First-principles data

Formula & Symmetry & Method & Result \\
\hline
Ge$_{7}$Sb & R3m & MACE-MPA-0 (machine-learned potential) & ω$_{max}$(Γ) of the simulation cell 160.1 cm^-1 \\
NaAg$_{2}$TiF$_{7}$ & Cm & evGW@r²SCAN & calculated E$_{gap}$ 6.2 eV \\